When the (100) surface of orthorhombic AgAlCu2 [No. 59] (4.3-Å-thick slab) is calculated with PBEsol, the work function is 4.56 eV. We ran r2SCAN on the (10-10) surface of hexagonal CuIn3La3Pd2 [No. 189] (6.6-Å-thick slab) and found that its work function is 2.57 eV.